R3m InGaZnO₄ with 11.1% of the Ga atoms replaced by Nb (1.4×10²¹ cm⁻³), crystal with Ga and Zn in separate layers, periodic array of neutral dopants, at the undoped r2SCAN lattice, site symmetry m, no spin-orbit coupling by DFT-r2SCAN (remark: the same calculation in HSE06 missed its lab check; another form is close in energy, and other methods may prefer it) -> calculated change in the band gap on doping (between the host-like band edges) 0.110 eV
F-43m SiGe host with lead incorporated at 3.12% of the silicon lattice positions (7.3×10²⁰ cm⁻³), ordered alloy, periodic array of neutral dopants, at the undoped r2SCAN lattice, no spin-orbit coupling by TASK on r2SCAN geometries (remark: the same calculation in HSE06 missed its lab check) -> calculated change in the band gap on doping (between the host-like band edges) -0.077 eV
1.56 at.% B-substituted Ge (Fd-3m, impurity density 6.8×10²⁰ cm⁻³), periodic array of neutral dopants, at the undoped r2SCAN lattice, no spin-orbit coupling, conduction band edge taken at L by DFT-r2SCAN (remark: the same calculation in HSE06 missed its lab check; the band edge that is followed isn't the host's outermost in this method) -> calculated change in the band gap on doping (between the host-like band edges) -0.027 eV
La-substituted ZnO (P63mc, Zn-site dopant fraction 6.25%, dopant concentration 2.6×10²¹ cm⁻³), periodic array of neutral dopants, at the undoped r2SCAN lattice, no spin-orbit coupling by DFT-r2SCAN (remark: the same calculation in HSE06 missed its lab check) -> calculated change in the band gap on doping (between the host-like band edges) 0.022 eV
GaN (P63mc) with Zn on 6.25% of the Ga sites (2.7×10²¹ cm⁻³), periodic array of neutral dopants, at the undoped r2SCAN lattice, no spin-orbit coupling by DFT-r2SCAN (remark: the same calculation in HSE06 missed its lab check) -> calculated change in the band gap on doping (between the host-like band edges) -0.144 eV
0.463 at.% Al-substituted Ge (Fd-3m, impurity density 2.0×10²⁰ cm⁻³), periodic array of neutral dopants, at the undoped r2SCAN lattice, no spin-orbit coupling, conduction band edge taken at L by TASK on r2SCAN geometries (remark: the same calculation in HSE06 missed its lab check; the band edge that is followed isn't the host's outermost in this method) -> calculated change in the band gap on doping (between the host-like band edges) -0.005 eV
SiGe (F-43m) with 6.25% of the Ge atoms replaced by Al (1.5×10²¹ cm⁻³), ordered alloy, periodic array of neutral dopants, at the undoped r2SCAN lattice, no spin-orbit coupling by TASK on r2SCAN geometries (remark: the same calculation in HSE06 missed its lab check) -> calculated change in the band gap on doping (between the host-like band edges) -0.094 eV
2H-WS2 (P63/mmc) with Ta on 3.12% of the W sites (5.7×10²⁰ cm⁻³), bulk layered crystal, periodic array of neutral dopants, at the undoped r2SCAN+rVV10 lattice, no spin-orbit coupling by LAK on r2SCAN+rVV10 geometries (remark: the same calculation in HSE06 missed its lab check) -> calculated change in the band gap on doping (between the host-like band edges) -0.041 eV
Zn-doped GaN (P63mc, 2.08% of Ga sites substituted, 9.2×10²⁰ cm⁻³), periodic array of neutral dopants, at the undoped r2SCAN lattice, no spin-orbit coupling by DFT-r2SCAN (remark: the same calculation in HSE06 missed its lab check) -> calculated change in the band gap on doping (between the host-like band edges) -0.055 eV
SnO₂:Sb (P42/mnm, 2.08% of Sn sites, [Sb] = 5.7×10²⁰ cm⁻³), periodic array of neutral dopants, at the undoped r2SCAN lattice, no spin-orbit coupling by DFT-r2SCAN (remark: the same calculation in HSE06 missed its lab check) -> calculated change in the band gap on doping (between the host-like band edges) -0.077 eV
InGaZnO₄:Sn (R3m) at a doping concentration of 4.9×10²⁰ cm⁻³ (4% of In replaced), crystal with Ga and Zn in separate layers, periodic array of neutral dopants, at the undoped r2SCAN lattice, no spin-orbit coupling by LAK on r2SCAN geometries (remark: the same calculation in HSE06 missed its lab check) -> calculated change in the band gap on doping (between the host-like band edges) -0.049 eV
R3m InGaZnO₄ with 11.1% of the Ga atoms replaced by Ta (1.4×10²¹ cm⁻³), crystal with Ga and Zn in separate layers, periodic array of neutral dopants, at the undoped r2SCAN lattice, no spin-orbit coupling by TASK on r2SCAN geometries (remark: the same calculation in HSE06 missed its lab check) -> calculated change in the band gap on doping (between the host-like band edges) 0.023 eV
GaAs (F-43m) with Si on 6.25% of the Ga sites (1.4×10²¹ cm⁻³), periodic array of neutral dopants, at the undoped r2SCAN lattice, no spin-orbit coupling by HSE06 on r2SCAN geometries (remark: this method missed its lab check) -> calculated change in the band gap on doping (between the host-like band edges) -0.085 eV
R3m InGaZnO₄ with 25% of the Ga atoms replaced by Hf (3.1×10²¹ cm⁻³), crystal with Ga and Zn in separate layers, periodic array of neutral dopants, at the undoped r2SCAN lattice, no spin-orbit coupling by DFT-r2SCAN (remark: the same calculation in HSE06 missed its lab check) -> calculated change in the band gap on doping (between the host-like band edges) 0.178 eV
crystalline Si₃Ge (P-4m2) with 7.5×10²⁰ cm⁻³ of N impurities at 2.08% Si-site occupancy, ordered alloy, periodic array of neutral dopants, site beside 4 Si, at the undoped r2SCAN lattice, site symmetry m, no spin-orbit coupling by HSE06 on r2SCAN geometries (remark: not checked against measurements; other states lie between the host-like edges) -> calculated change in the band gap on doping (between the host-like band edges) 0.058 eV, calculated gap between the doped cell's filled and empty bands (at the sampled k-points) 0.788 eV
As-substituted 3C-SiC (F-43m, 1.56% of the Si sublattice, dopant concentration 7.6×10²⁰ cm⁻³), periodic array of neutral dopants, at the undoped r2SCAN lattice, no spin-orbit coupling by TASK on r2SCAN geometries (remark: the same calculation in HSE06 missed its lab check) -> calculated change in the band gap on doping (between the host-like band edges) -0.025 eV